DFT results

* BaTeO2(SO4) [No. 4]: DFT-r2SCAN ΔE_f -1.9 eV/atom
* YbSiBr6 [No. 147]: r2SCAN+rVV10 theoretical smallest direct gap 0.69 eV
* Ni18AlO38 [R-3], double counting: following, bands: r2scan, kelvin: 600: r2SCAN+DMFT at 600 K share of the density of states projected onto magnetic ions at the poorer gap edge in dynamical mean-field theory (0 if there is no gap or a wide band sets it) 0.00 %
* Ti2VO6 [P21/c]: r2SCAN+U bulk modulus 212 GPa
* Be9BO9N [No. 25]: DFT-r2SCAN theoretical density 3.08 g/cc, E_compound − E_competing phases 64 meV per atom, cohesive energy E_c 6.29 eV/atom
* Sr2Nb2O5 [No. 139]: DFT-r2SCAN total magnetic moment per atom 0.0 μB/atom
* Ni3InP5 [No. 10]: r2SCAN+rVV10 total magnetic moment per atom 0.0 μB/atom
* PdInF5 [No. 52]: DFT-r2SCAN ΔE_f -2.2 eV/atom
* MnTiO3-II: DFT-r2SCAN bulk modulus 173 GPa [observed: bulk modulus = 158 GPa (LiNbO3 structure (MnTiO3 II), isothermal)]
* Ti3NbP5 [Pmmn]: r2SCAN+rVV10 theoretical density 4.76 g/cc, E_compound − E_competing phases 97 meV per atom, cohesive energy E_c 5.42 eV/atom, DOS(E_F) 0.41 per eV per atom
* Ni2ZrRuCl12 [No. 149]: r2SCAN+U+rVV10 (remark: the magnetic order is undecided) total magnetic moment per atom 0.1 μB/atom
* TiRuTeO7 [No. 20]: r2SCAN+rVV10 (remark: the magnetic order is undecided) total magnetic moment per atom 0.2 μB/atom
* CoPdS2 [Pmmm]: DFT-r2SCAN atomic volume 18 Å3/atom
* 3R-CuCrO2: r2SCAN+U, by a search for non-collinear orders net moment μ_net with unconstrained spin directions 0.00 μB per formula unit
* ZnTa2O5 [No. 141]: DFT-r2SCAN total magnetic moment per atom 0.0 μB/atom
* magnesite (MgCO3) [R-3c]: AFQMC on cohesion (with the RPA's size correction) E_coh (AFQMC) 5.71 eV/atom, correlation fraction of the cohesive energy (E_coh^corr/E_coh) 33 % [observed: cohesive energy = 5.648 eV per atom]
* Y2TiSnO6 [P21/m]: r2SCAN+rVV10 theoretical smallest direct gap 1.37 eV
* Ni2ZrO4 [No. 76]: r2SCAN+U ΔE_f -2.2 eV/atom
* Sr2Be3Sc2B2O11 [No. 119]: DFT-r2SCAN atomic volume 10 Å3/atom
* Ca2MnRuO6 [No. 14], (11-1) surface: DFT-r2SCAN surface formation energy 1.4 J/m²
* CaBi2ZrS6 [No. 11]: DFT-r2SCAN theoretical bandgap energy 1.4 eV
* Co4Ni [No. 11]: DFT-r2SCAN rigidity modulus 101 GPa, Young modulus 263 GPa
* Sr2CrRuO6 [P4/mcc]: r2SCAN+U atomic volume 12 Å3/atom
* Ca3NbO5 [No. 4]: DFT-r2SCAN theoretical density 4.15 g/cc, E_compound − E_competing phases 69 meV per atom, cohesive energy E_c 6.09 eV/atom